{"compound": "melt-quenched amorphous InGaZnO4 (quench rate 270 K/ps)", "system": "O atom (bonded to 1 In, 2 Ga and 1 Zn; 2.78 Å from the defect) at an O vacancy holding one H (charge +1; as H on metal; the missing O was bonded to 2 In and 1 Ga; nearest metals Ga at 1.9 Å, In at 2.1 Å, In at 2.5 Å, Ga at 3.5 Å and In at 3.5 Å)", "method": "HSE06 on r²SCAN geometries", "remark": "such values missed their lab check; a learned potential made the glass", "¹⁷O quadrupolar coupling constant C_Q [MHz]": 3.27}